Sc2SiO4(CO3) (P-1) by r²SCAN shifted to the HSE06 gap -> direct absorption edge (α = 1 μm⁻¹) 5.99 eV, calculated absorption edge offset above Eg 0.16 eV, direct absorption edge (α = 10 μm⁻¹) 6.68 eV, α_dir(589 nm) 0.00 per μm, ideal solar conversion efficiency of a 0.5 micron thick PV cell without phonon-assisted absorption 0.0 %
CsBiGeI6 (P312) by r²SCAN+rVV10 shifted to the HSE06 gap -> direct absorption edge (α = 1 μm⁻¹) 3.19 eV, calculated absorption edge offset above Eg 0.06 eV, direct absorption edge (α = 10 μm⁻¹) 3.26 eV, α_dir(589 nm) 0.00 per μm, ideal solar conversion efficiency of a 0.5 micron thick PV cell without phonon-assisted absorption 2.9 %
monoclinic AcLiS3Sr (P2_1/m) by r²SCAN+rVV10 shifted to the HSE06 gap -> direct absorption edge (α = 1 μm⁻¹) 3.52 eV, calculated absorption edge offset above Eg 0.77 eV, direct absorption edge (α = 10 μm⁻¹) 4.18 eV, α_dir(589 nm) 0.00 per μm, ideal solar conversion efficiency of a 0.5 micron thick PV cell without phonon-assisted absorption 1.8 %
PmDyV2O8 (I-4m2) by r²SCAN shifted to the HSE06 gap (remark: 4f levels left out) -> direct absorption edge (α = 1 μm⁻¹) 4.81 eV, calculated absorption edge offset above Eg 0.31 eV, direct absorption edge (α = 10 μm⁻¹) 5.23 eV, α_dir(589 nm) 0.00 per μm, ideal solar conversion efficiency of a 0.5 micron thick PV cell without phonon-assisted absorption 0.0 %
RbSrTiF6 (Imma) by r²SCAN+U shifted to the HSE06 gap -> direct absorption edge (α = 1 μm⁻¹) 5.40 eV, calculated absorption edge offset above Eg 2.13 eV, direct absorption edge (α = 10 μm⁻¹) 7.91 eV, α_dir(589 nm) 0.00 per μm, ideal solar conversion efficiency of a 0.5 micron thick PV cell without phonon-assisted absorption 0.2 %
triclinic B2O5Sn2 (P1) by r²SCAN shifted to the HSE06 gap -> direct absorption edge (α = 1 μm⁻¹) 3.43 eV, calculated absorption edge offset above Eg 0.24 eV, direct absorption edge (α = 10 μm⁻¹) 4.05 eV, α_dir(589 nm) 0.00 per μm, ideal solar conversion efficiency of a 0.5 micron thick PV cell without phonon-assisted absorption 1.7 %
beta-Y2Si2O7 (C2/m) by r²SCAN shifted to the HSE06 gap -> direct absorption edge (α = 1 μm⁻¹) 7.30 eV, calculated absorption edge offset above Eg 0.70 eV, direct absorption edge (α = 10 μm⁻¹) 7.67 eV, α_dir(589 nm) 0.00 per μm, ideal solar conversion efficiency of a 0.5 micron thick PV cell without phonon-assisted absorption 0.0 %
monoclinic C17H16ClNO (P2_1) by r²SCAN+rVV10 shifted to the HSE06 gap -> direct absorption edge (α = 1 μm⁻¹) 4.10 eV, calculated absorption edge offset above Eg 0.16 eV, direct absorption edge (α = 10 μm⁻¹) 4.14 eV, α_dir(589 nm) 0.00 per μm, ideal solar conversion efficiency of a 0.5 micron thick PV cell without phonon-assisted absorption 0.0 %
monoclinic C2F3LiN4Pr2 (C2/c) by r²SCAN shifted to the HSE06 gap (remark: 4f levels left out) -> direct absorption edge (α = 1 μm⁻¹) 5.47 eV, calculated absorption edge offset above Eg 0.51 eV, direct absorption edge (α = 10 μm⁻¹) 5.74 eV, α_dir(589 nm) 0.00 per μm, ideal solar conversion efficiency of a 0.5 micron thick PV cell without phonon-assisted absorption 0.0 %
orthorhombic Br4O4ScY3 (Amm2) by r²SCAN+rVV10 shifted to the HSE06 gap -> direct absorption edge (α = 1 μm⁻¹) 5.51 eV, calculated absorption edge offset above Eg 0.27 eV, direct absorption edge (α = 10 μm⁻¹) 5.89 eV, α_dir(589 nm) 0.00 per μm, ideal solar conversion efficiency of a 0.5 micron thick PV cell without phonon-assisted absorption 0.0 %
Ba3Tm4O9 (R32) by r²SCAN shifted to the HSE06 gap (remark: 4f levels left out) -> direct absorption edge (α = 1 μm⁻¹) 4.93 eV, calculated absorption edge offset above Eg 0.15 eV, direct absorption edge (α = 10 μm⁻¹) 5.16 eV, α_dir(589 nm) 0.00 per μm, ideal solar conversion efficiency of a 0.5 micron thick PV cell without phonon-assisted absorption 0.0 %
YbRe3O12 (P63/m) by r²SCAN shifted to the HSE06 gap -> direct absorption edge (α = 1 μm⁻¹) 4.57 eV, calculated absorption edge offset above Eg 0.07 eV, direct absorption edge (α = 10 μm⁻¹) 8.20 eV, α_dir(589 nm) 0.00 per μm, ideal solar conversion efficiency of a 0.5 micron thick PV cell without phonon-assisted absorption 0.0 %